Computed values

Crystal & System & Theory & Remark & Result \\
\hline
interstitial B near the interface of Si4O5N2 on Si(001) & 0.5 Å into the amorphous Si4O5N2 from interface 2, bonded to 1 O + 2 Si at charge +1, bonded to 1 N + 1 O + 1 Si at charge -1 & HSE & one site in one model; includes a wider rearrangement of the stack; its depth differs with its charge; this method missed its lab check & U_eff (q = 0) -0.31 eV \\
substitutional Ga on the As site near the interface of Al2O3 on cation-terminated In0.5Ga0.5As(001) & cation-terminated In0.5Ga0.5As(001)/Al2O3, lower face, interface 2, 0.7 Å inside the In0.5Ga0.5As, 2 Ga + 2 In site coordination & r²SCAN & one site in one model; includes a wider rearrangement of the stack; not converged with the cell's size; its depth differs with its charge; the same calculation in HSE06 missed its lab check & U_eff (q = -1) -0.26 eV \\
vacant O site near the interface of (001)-oriented monoclinic HfO2 on amorphous SiO2 & depth 0.8 Å into m-HfO2 measured from interface 2, 2 Hf neighbours & TASK & one site in one model; a lower state of another sort isn't counted; the same calculation in HSE06 missed its lab check & U_eff (q = +1) 0.59 eV \\
P_In near the interface of Al2O3 on InP(001) with In termination & d = 0.4 Å from interface 1 on the InP side, upper InP (001) face with cation termination contacting Al2O3, 3×O + 2×P coordination & HSE & one site in one model; includes a wider rearrangement of the stack; a charge may be bound only by the small cell; this method missed its lab check & U_eff (q = +1) -1.18 eV \\